Calculated properties

We ran r²SCAN on Sr2Fe2Ge2N [C2/m] and found that its plasma frequency is 1.33 eV, its rms Fermi velocity is 2.29 ×10⁵ m/s, its resistivity times mean free path is 73.7 ×10⁻¹⁶ Ω m², its lowest plasma frequency is 0.69 eV, its highest plasma frequency is 1.92 eV and its resistivity times mean free path along best axis is 41.6 ×10⁻¹⁶ Ω m².

When Li2Tl2IrO6 [C2/m] is calculated with r²SCAN, the plasma frequency is 1.43 eV, the rms Fermi velocity is 1.95 ×10⁵ m/s, the resistivity times mean free path is 59.0 ×10⁻¹⁶ Ω m², the lowest plasma frequency is 0.36 eV, the highest plasma frequency is 1.78 eV and the resistivity times mean free path along best axis is 36.8 ×10⁻¹⁶ Ω m².

We ran r²SCAN on Gd3Pt [Pnma] and found that its plasma frequency is 1.59 eV, its rms Fermi velocity is 1.87 ×10⁵ m/s, its resistivity times mean free path is 40.0 ×10⁻¹⁶ Ω m², its lowest plasma frequency is 1.52 eV, its highest plasma frequency is 1.71 eV and its resistivity times mean free path along best axis is 35.4 ×10⁻¹⁶ Ω m².

When Nb4Au2CN [P-3m1] is calculated with r²SCAN, the plasma frequency is 4.44 eV, the rms Fermi velocity is 4.72 ×10⁵ m/s, the resistivity times mean free path is 12.5 ×10⁻¹⁶ Ω m², the lowest plasma frequency is 3.82 eV, the highest plasma frequency is 4.72 eV and the resistivity times mean free path along best axis is 10.7 ×10⁻¹⁶ Ω m².

When Mg6Zn5 [C2/m] is calculated with r²SCAN, the plasma frequency is 6.25 eV, the rms Fermi velocity is 9.58 ×10⁵ m/s, the resistivity times mean free path is 12.7 ×10⁻¹⁶ Ω m², the lowest plasma frequency is 5.97 eV, the highest plasma frequency is 6.41 eV and the resistivity times mean free path along best axis is 12.3 ×10⁻¹⁶ Ω m².

When SrPt2SbAs [P4/nmm] is calculated with r²SCAN, the plasma frequency is 4.19 eV, the rms Fermi velocity is 5.26 ×10⁵ m/s, the resistivity times mean free path is 17.6 ×10⁻¹⁶ Ω m², the lowest plasma frequency is 2.27 eV, the highest plasma frequency is 4.87 eV and the resistivity times mean free path along best axis is 13.2 ×10⁻¹⁶ Ω m².

When Ag5In [Cmmm] is calculated with r²SCAN, the plasma frequency is 8.08 eV, the rms Fermi velocity is 12.8 ×10⁵ m/s, the resistivity times mean free path is 9.99 ×10⁻¹⁶ Ω m², the lowest plasma frequency is 7.88 eV, the highest plasma frequency is 8.27 eV and the resistivity times mean free path along best axis is 9.43 ×10⁻¹⁶ Ω m².

When Ta2RhSi2 [C2/m] is calculated with r²SCAN, the plasma frequency is 2.65 eV, the rms Fermi velocity is 3.68 ×10⁵ m/s, the resistivity times mean free path is 27.7 ×10⁻¹⁶ Ω m², the lowest plasma frequency is 2.46 eV, the highest plasma frequency is 2.86 eV and the resistivity times mean free path along best axis is 24.4 ×10⁻¹⁶ Ω m².